DFT results

When platinum(II) sulfide (PtS) (space group P4₂/mmc) (strained +2.25% in shear between [110] and [001]) is calculated with GGA-PBEsol (remark: without LO-TO splitting), the highest-frequency Γ mode without LO–TO splitting is 476 cm-1.

When KCsO (space group P4/nmm) is calculated with GGA-PBEsol (remark: without LO-TO splitting), the highest-frequency Γ mode without LO–TO splitting is 342 cm-1.

We ran r²SCAN on rutile tin dioxide (+1.5% isotropic strain within the (100) plane) (remark: without LO-TO splitting) and found that its highest-frequency Γ mode without LO–TO splitting is 752 cm-1. As measured, unstrained SnO2 (rutile, P42/mnm) has a highest zone-centre phonon of 782 cm⁻¹ (single crystal, B2g).

When HfGeSe₄ (space group I4₁/a) (+2.4% [100] uniaxial strain) is calculated with GGA-PBEsol (remark: without LO-TO splitting), the highest-frequency Γ mode without LO–TO splitting is 243 cm-1.

We ran BEEF-vdW on Na₂GeClBr₃ (space group Immm) (remark: without LO-TO splitting) and found that its highest-frequency Γ mode without LO–TO splitting is 184 cm-1.

We ran r²SCAN on Li₂CsCl₂I (space group P2₁/m) (remark: without LO-TO splitting) and found that its highest-frequency Γ mode without LO–TO splitting is 481 cm-1.

When RhMnTe (space group F4̄3m) is calculated with MACE-MPA-0 (machine-learned potential) (remark: without LO-TO splitting), the highest-frequency Γ mode without LO–TO splitting is 178 cm-1.

When Hf3SiO8 (space group I-42m) is calculated with r²SCAN (remark: without LO-TO splitting), the highest-frequency Γ mode without LO–TO splitting is 857 cm-1.

We ran GGA-PBEsol on AlCuTi (space group P4/nmm) (remark: without LO-TO splitting) and found that its highest-frequency Γ mode without LO–TO splitting is 292 cm-1.

When ordered KAl₀.₅Ga₀.₅Te₂ (space group I4̄2m) is calculated with GGA-PBEsol (remark: without LO-TO splitting), the highest-frequency Γ mode without LO–TO splitting is 310 cm-1.

We ran GGA-PBEsol on TiNb₂Mg₂ (space group I4/mmm) (constrained to the Mg₂Hf₂Ti lattice) (remark: without LO-TO splitting) and found that its highest-frequency Γ mode without LO–TO splitting is 250 cm-1.

When ZnRh2NiC (space group P4/mmm) is calculated with r²SCAN (remark: without LO-TO splitting), the highest-frequency Γ mode without LO–TO splitting is 583 cm-1.